Computed values

Task: estimate the r2SCAN meta-GGA result for a (112)-oriented Nb1 W1 surface [Cmmm].
Answer: surface formation energy 3.16 J/m2

Q: What does HSE06 hybrid DFT give for Hg3 S2 Te1 [C2]?
A: The calculated min. direct gap is 1.38 eV.

Task: estimate the r²SCAN+rVV10 result for a (10-14)-oriented Na1 Se2 Sm1 surface [R-3m] (remark: about 1.7 eV less on a face of like energy; 4f levels left out).
Answer: χ (semilocal DFT) 3.17 eV and E_vac − E_VBM (semilocal DFT) 5.27 eV

Task: estimate the r2SCAN meta-GGA result for a (101)-oriented orthorhombic CuSe₂ surface (remark: on (101), C next to Cu, H to Se).
Answer: energy of dissociatively adsorbed CH₄ with adjacent fragments, using the r²SCAN functional 1.95 eV

Task: estimate the r2SCAN meta-GGA result for Cd1 Mg2 Y3 [P-3m1].
Answer: mass per unit volume 4.37 g cm⁻³, energy relative to the most stable decomposition products 4 meV per atom, cohesive energy of the solid 3.02 eV/atom and electronic DOS g(EF) 1.06 per eV per atom

Q: What does r2SCAN meta-GGA give for a neutral vacant N site (VN) in ordered Hf₀.₂₅Ti₀.₇₅N [Cmmm] (N-rich limit)?
A: The ΔEf is 3.03 eV.

Task: estimate the r2SCAN meta-GGA result for Ba1 Cr1 N2 [Cmce].
Answer: average volume per atom 16.2 A^3/atom

Task: estimate the B3LYP result for Mg31PdGe16 [I-43m].
Answer: calculated bandgap energy 0.00 eV

Task: estimate the PET-MAD, by classical dynamics result for B27 TiSi (element: Si, temperature: 1400, vacancies: 2) (remark: an upper limit).
Answer: log10 of the Si tracer diffusion coefficient (or its upper bound) at 1400 K with 2% Si vacancies, from MD with a universal interatomic potential -8.34 cm²/s

Q: What does r2SCAN meta-GGA give for DyRhH2 [P4/mmm] (remark: 4f moments left out)?
A: The net magnetization is 0.00 μ_B/atom.

Q: What does r²SCAN+rVV10 give for a (01-18)-oriented In1 Sb1 Se3 surface [R3m]?
A: The surface formation energy is 0.38 J/m2.

Task: estimate the HSE06 hybrid DFT result for Mn1 O6 Sb2 [P321] (element: Cu).
Answer: mean copper binding energy at interstitial sites -1.35 eV, volumetric strain ΔV/V0 due to filling with Cu 24.3 % and calculated Eg (Cu-filled) 1.48 eV

Experimentally, ZnTe (F-43m) has a density of 5.68 g/cm³ (sphalerite) and a cohesive energy of 109 kcal/mol.
Task: estimate the r²SCAN+rVV10 result for zinc-blende ZnTe.
Answer: mass per unit volume 5.70 g cm⁻³ and cohesive energy of the solid 2.63 eV/atom

Q: What does r2SCAN meta-GGA give for a (100)-oriented Au2 Cu9 Ge1 surface [P4/mmm]?
A: The surface formation energy is 1.47 J/m2.

Q: What does r²SCAN+rVV10 give for ordered Cd₀.₈Zn₀.₂Se [R3m]?
A: The shear modulus of elasticity is 16 GPa and the Young's modulus of elasticity is 44 GPa.

Task: estimate the GGA-PBEsol result for a (201)-oriented Hf1 N5 Zr5 surface [C2/m].
Answer: E_vac − EF 2.68 eV